Calculated properties

ZrSn2Se6 (P-3m1), neutral Sn-on-Zr antisite, 36-atom cell by rVV10 → calculated gap between filled and empty levels 0.000 eV
tetragonal copper cadmium germanium selenide, calcium substituting for cadmium (CaCd), site fraction 1/4 by HSE → calculated widest gap near the Fermi level 1.000 eV, calculated gap between filled and empty levels 1.000 eV [measured: undoped Cu2CdGeSe4 (α, stannite type, I-42m): band gap = 1.2 eV]
Hf4Se9SnTe (Cm), nanosheet, 1 layer thick by LDA → density of states within about 0.2 eV of the Fermi level 0.131 states/eV per atom
Ge2LaRhZn (I-4m2) by PET-OMat-S (machine-learned potential) (remark: without LO-TO splitting) → top optical phonon 205 cm⁻¹
Al3GaGe2Rh4 (Cm) by PET-OMat-S (machine-learned potential) → energy of formation -0.63 eV per atom
MnCoGe (P-62m), (10-10) surface, 21.0 Å film by GGA-PBEsol → density of states within about 0.2 eV of the Fermi level 0.619 states/eV per atom, spin polarisation near the Fermi level -27.58 %, largest spin moment on one atom 3.421 μB
AgLaYZn (P4mm) by HISS+SOC → calculated band gap 0.00 eV
Cu2CdSiS4 (Pmn21), Ta substituting for Cd, 1 in 4 by MS-PBEl → net spin moment of the cell 1 μB, largest spin moment on one atom 0.640 μB
Bi2Ge3Te6 (Cm), iodine substituting for tellurium (ITe) (site 4 of 6), site fraction 1/18 by r2SCAN+rVV10 → density of states within about 0.4 eV of the Fermi level 0.317 states/eV per atom
BiKLi6O6 (R-3m), tin substituting for bismuth (SnBi), site fraction 1/4 by r²SCAN → substitution energy -0.49 eV
rock-salt titanium monocarbide, cerium substituting for titanium (CeTi), site fraction 1/16 by SCAN (remark: doubtful: it includes the strain energy of another functional's geometry) → substitution energy 4.30 eV
K2MnCl4Br2 (I4/mmm) by vdW-DF2 → mean electron mass 0.76 electron masses
As2Ga2In5Sb5 (Cm), magnesium substituting for indium (MgIn) (site 3 of 5), site fraction 1/15 by MACE-MPA-0 (machine-learned potential) → substitution energy -0.18 eV
AuCs2O4Pd (Amm2), (010)-oriented surface, 13.0 Å slab by r²SCAN → mean distance to the nearest neighbour 2.220 Å, distance between the film's outermost nuclei 10.34 Å, shortest distance between two atoms 1.973 Å
Ir7Pt (Fm-3m), neutral iridium vacancy (VIr) (next to 12 Ir), 32-atom host supercell by r2SCAN+SOC → density of states within about 0.4 eV of the Fermi level 1.052 states/eV per atom
Al5As2GaP4 (Cm) by GGA-PBEsol → hole mass (harmonic mean over directions) 0.271 m_e
WVS3Te (P3m1), neutral V vacancy (6-fold site), 36-atom cell, from the pure elements by r2SCAN+D3(BJ) (remark: doubtful: it includes the strain energy of another functional's geometry) → defect formation energy 5.47 eV
Bi2Cs2Pt (Cmcm) by vdW-DF-C09 (remark: doubtful) → hole mass (harmonic mean over directions) 1.560 m_e
B2 TiRu (Pm-3m), Nb substituting for Ti, 1 in 16 by SevenNet-l3i5 (machine-learned potential) → substitution energy 1.29 eV
A15 SnV3 (Pm-3n), palladium substituting for tin (Pd_Sn), site fraction 1/8 by r2SCAN+rVV10 → density of states within about 0.4 eV of the Fermi level 1.194 states/eV per atom
FeGaMnNi (F-43m), (110)-oriented surface, 4.0 Å slab by HSE → calculated band gap 0.00 eV
TiZn (P4/mmm), (101)-oriented surface, 4.5 Å slab by r²SCAN → surface energy 1.88 J/m²
Y4Zn3Al (Pmmm) by SG4 → density of states within about 0.4 eV of the Fermi level 0.790 states/eV per atom
AgY4Zn (P4/mmm), (110)-oriented surface, 5.0 Å slab by r²SCAN → mean distance to the nearest neighbour 2.936 Å, distance between the film's outermost nuclei 2.417 Å, shortest distance between two atoms 2.935 Å